Computed values

Ga2AlSb3 (Imm2), (100) surface, 6.5 Å film
functional: TPSS
remark: doubtful: it includes the strain energy of another functional's geometry
E_surf: 0.5 J m⁻²

GaAlO3 (R3m), sheet, 1 layer
functional: DFT-PBEsol
remark: doubtful
electron affinity χ: 4.5 eV

Zr2Ga (I4/mcm), neutral Ga-on-Zr antisite defect (Ga_Zr), 24-atom cell, Zr-rich
functional: PW91
remark: doubtful: it includes the strain energy of another functional's geometry
formation energy E_f: 2.0 eV

Ba2LaCu2TaO8 (P4/mmm), F-for-O substitution (F_O) (2-fold site), 1 in 16
functional: WC
remark: doubtful: it includes the strain energy of another functional's geometry
energy of substitution: -0.7 eV

SrTiO3 (STO) (R3m)
functional: RPBE
theoretical band gap Eg: 2.2 eV
observed: SrTiO3 (cubic perovskite, Pm-3m): band gap 3.2 eV

Pt (platinum), neutral native Pt interstitial (Pt_i), 27-atom cell
functional: DFT-PBE
DOS near EF (about ±0.4 eV): 1.403 states/eV per atom

In2GaAlP4 (P3m1), (11-20) surface plane, 6.1 Å film
functional: HSE06@PBE
theoretical smallest valence-to-conduction band gap at the same k-point: 1.863 eV

cuprite copper(I) oxide
functional: HSE03
theoretical smallest valence-to-conduction band gap at the same k-point: 1.790 eV
observed: band gap 2.16 eV

In4GaSb5 (Cm), Pb-for-In substitution (Pb_In) (site 3 of 4), 1 in 12
functional: PET-OMat-S (machine-learned potential)
energy of substitution: 0.7 eV

NaLiNb2O6 (R3)
functional: DFT-PBEsol
ρ: 4.352 g/cm3
mean nearest-neighbor separation: 1.962 Å
cell parameter a: 5.273 Å
c-axis lattice parameter: 14.82 Å
mean nearest-neighbour (NN) distance of sodium for a coordination number of 6: 2.358 Å
mean nearest-neighbour (NN) distance of lithium for a coordination number of 6: 2.239 Å

ferroelectric LN (R3c)
functional: PET-MAD-S 1.6 (machine-learned potential)
B0: 108 GPa
observed: bulk modulus 112 GPa

SrH2 (strontium hydride) (Fm-3m), (110) surface plane, 10.4 Å film
functional: PBE+D4
E_surf: 0.6 J m⁻²

FeNi3B2 (Fmm2), (110) surface plane, 5.4 Å film
functional: DFT-PBE
DOS near EF (about ±0.2 eV): 0.866 states/eV per atom
degree of spin polarisation around EF: -48.88 %
largest single-site spin moment (m_max): 2.597 μB

GaAlSb2 (R3m), (11-20) surface, 11.0 Å film
functional: DFT-r2SCAN
remark: doubtful: it includes the strain energy of another functional's geometry
E_surf: 0.6 J m⁻²

BaCaZrTiO6 (F-43m)
functional: DFT-PBEsol
ΔHf: -3.3 eV/atom

KLi3Nb4O12 (R3)
functional: MACE-MPA-0 (machine-learned potential)
V/N: 12 Å³ per atom

MgBe3O4 (P3m1), (11-20) surface plane, 7.2 Å film
functional: DFT (LDA)
remark: doubtful: it includes the strain energy of another functional's geometry
E_surf: 0.9 J m⁻²

Ge2Si5 (Imm2), P-for-Ge substitution (P_Ge) (site 4 of 4), 1 in 8
functional: DFT-r2SCAN
energy of substitution: 0.3 eV

AlGaCl6 (C2), isolated sheet, 2 layers
functional: PBE+D4
hole eff. mass (directional harmonic avg.): 2.143 m_e

Ca4SnPbO8 (P2/m)
functional: DFT-PBE
ρ: 5.242 g/cm3
mean nearest-neighbor separation: 2.217 Å
cell parameter a: 5.849 Å
unit cell dimension b: 3.363 Å
c-axis lattice parameter: 9.892 Å
β angle of the conventional unit cell: 90.35 °

MoRuSi2 (Pmm2)
functional: AM05
DOS near EF (about ±0.4 eV): 0.422 states/eV per atom

zinc-blende boron nitride, (110) surface plane, 6.4 Å film
functional: PBE0@PBE
ionization potential (IP): 7.9 eV

PdNiSi2 (Pmn21), (100) surface, 8.5 Å film
functional: DFT-PBEsol
DOS near EF (about ±0.2 eV): 0.403 states/eV per atom

Pd8Sn3PbGe4 (Cm)
functional: PET-OMAD-S (machine-learned potential)
B0: 121 GPa